1. cesium rhodium fluoride (Cs3RhF6) [R-3, rhombohedral], point defect K(Cs) (site 1 of 2), 1 out of 9: BLYP (remark: doubtful: it relaxed to a cell whose proportions differ from the given one's by over 8%) calculated max. energy gap near E_F 1.944 eV, calculated E_LUMO − E_HOMO 1.944 eV